Calculated properties

## diamond cubic silicon, substitutional bismuth impurity (BiSi), spin-polarized, total moment 0 μB at charge state +1 and 1 μB at charge state 0
DD-r2SCAN results
remark: depends on the cell's size; such barriers missed their lab check, and real ones can be far lower
Marcus barrier for electron capture in charge state +1: 0.09 eV

## monoclinic hafnium oxide (P2$_{1}$/c), ruthenium on the hafnium site (RuHf), total magnetic moment 1 μB for q = -3 and 0 μB for q = -4, metastable configuration at q = -3
DFT-HSE06 results
remark: one charge is never the lowest (negative U); a lower electronic state was found; the carrier changes its orbital on the way; one vibration describes it poorly; the host also self-traps holes; such barriers missed their lab check, and real ones can be far lower
Marcus barrier for hole capture in charge state -4: 1.31 eV

## low quartz (silica), tellurium on the oxygen site (TeO), spin-polarized, total moment 1 μB at charge state +3 and 2 μB at charge state +2
DD-r2SCAN results
remark: it has rearranged away from the named sites; an unsure charge correction; the carrier changes its orbital on the way; one vibration describes it poorly; such barriers missed their lab check, and real ones can be far lower
Marcus barrier for hole capture in charge state +2: 0.02 eV

## 4H-silicon carbide, tantalum interstitial (Ta$_\text{i}$), spin-polarized, total moment 0 μB at charge state +1 and 1 μB at charge state 0
HISS results
remark: a lower electronic state was found; such barriers missed their lab check, and real ones can be far lower
Marcus barrier for hole capture in charge state 0: 2.35 eV